Q: What does RPBE give for As solute at the Σ5(310)[001] STGB in fcc Cu (Γ = 1/0.81 atoms/nm²) (remark: the same calculation in r2SCAN missed its lab check)?
A: The impurity segregation energy from substitutional solution in bulk copper, energetically most favourable site (negative if bound) is -0.52 eV.